{"compound": "m-hafnia", "system": "Ti on the Hf site adjacent to Zr on the Hf site, charge -1, spin 1/2, about C1 symmetry, nucleus: Hf with 7 O at 2.07 to 2.26 Å, 3.41 Å from the atom with the most spin", "method": "PBEsol on HSE06 geometries", "remark": "hardly checked against measurements for such a metal; the isotropic part lacks core polarization", "¹⁷⁷Hf isotropic hyperfine parameter a_iso [MHz]": 8.48, "axial part (A∥ − A_iso)/2 of the ¹⁷⁷Hf hyperfine tensor [MHz]": -0.20}